Computed values

| formula | space group | system | theory | remark | E_surf [J/m²] | lab value |
|---|---|---|---|---|---|---|
| β-elemental tin | - | (100) surface plane, d_slab = 11.9 Å | revPBE | doubtful: it includes the strain energy of another functional's geometry | 0.3 | Sn (I41/amd): mean surface energy = 0.68 J/m² (polycrystal) |
| VTiSi4 | Amm2 | (010) surface plane, d_slab = 3.5 Å | PW91 | doubtful: it includes the strain energy of another functional's geometry | 2.0 | - |
| AlInScN3 | P3m1 | (11-20) surface plane, d_slab = 7.8 Å | PBEsol | - | 2.3 | - |
| zinc metasilicate | C2/m | (100) surface plane, d_slab = 11.8 Å | PBEsol | - | 1.7 | - |
| NiFe2 | P-3m1 | (0001) surface plane, d_slab = 4.8 Å | PBEsol | - | 2.5 | - |
| gallium mononitride | - | (10-10) surface plane, d_slab = 8.3 Å | PBE | doubtful: it includes the strain energy of another functional's geometry | 1.8 | - |
| Ag2Li | P2/m | (001) surface plane, d_slab = 20.2 Å | optB86b-vdW | doubtful: it includes the strain energy of another functional's geometry | 0.9 | - |
| ordered NiGe0.5Si0.5 | Pmm2 | (110) surface plane, d_slab = 4.6 Å | vdW-DF-cx | doubtful: it includes the strain energy of another functional's geometry | 1.3 | - |
| GeSiO4 | P-421m | (100) surface, 4.3 Å film | PBEsol | - | 1.1 | - |
| TiCrH | Amm2 | (110) surface, 8.7 Å film | PW91 | doubtful: it includes the strain energy of another functional's geometry | 2.2 | - |
| Co9WTa2 | R-3m | (0001) surface plane, d_slab = 18.4 Å | EAM (force field) | - | 2.1 | - |
| CrAs | Pnma | (010) surface, 3.6 Å film | r2SCAN | doubtful: it includes the strain energy of another functional's geometry | 0.7 | - |
| TiSiGe | F222 | (110) surface plane, d_slab = 8.4 Å | PBE | doubtful: it includes the strain energy of another functional's geometry | 1.9 | - |
| Au3Li | Pm-3m | (111) surface, 4.6 Å film | PBE | doubtful: it includes the strain energy of another functional's geometry | 0.8 | - |
| LuBa2Cu3O6 | P4/mmm | (101) surface, 3.6 Å film | r2SCAN | - | 1.0 | - |
| WHf3O8 | Cmmm | (010) surface plane, d_slab = 10.4 Å | PBE | - | 0.8 | - |